Compound  Case  Functional  Remark  Result
monoclinic hafnium oxide  interstitial H atom neighboring Ti substituting for Hf (H_i–Ti_Hf), global-minimum configuration found for each charge state  HSE  not checked against measurements  lowest principal value of the elastic dipole (positive if it expands the crystal) (charge +1, Fermi level at the valence band top) -9.0 eV; middle principal value of the elastic dipole (positive if it expands the crystal) (charge +1, Fermi level at the valence band top) -2.5 eV; highest principal value of the elastic dipole (positive if it expands the crystal) (charge +1, Fermi level at the valence band top) -1.5 eV
clean Mo(110)  reaction [C4H9S]* + MoCl5 → Cl* + [C4H9S]MoCl4* at a full inhibitor layer of butanethiol (bound by BuSH → C4H9S* + ½ H2; 5.9 per nm²), less one molecule per cell,, A = 1.54 nm², P = 10 Pa  transition-state theory on r2SCAN+rVV10  not checked against measurements; from a constrained structure, not a true saddle; other bonds change too; the adsorbed precursor is ionized, so this holds only at about one per cell; the separated products may be too high; the top may be a constrained point on the way into the layer; with estimated vibrations  log10 of the net rate per site in s⁻¹, ignoring competing reactions (250 °C) 4.1; log10 of the net rate per site in s⁻¹, ignoring competing reactions (400 °C) 4.1; log10 of the net rate per site in s⁻¹, ignoring competing reactions (550 °C) 4.0